| formula | space group | case | method | near-Fermi-level density of states (DOS, window half-width ≈ 0.2 eV) [states/eV per atom] |
|---|---|---|---|---|
| Sr4Au3Sb | I4/mmm | +2% biaxial strain in the (001) plane | rev-vdW-DF2 | 0.558 |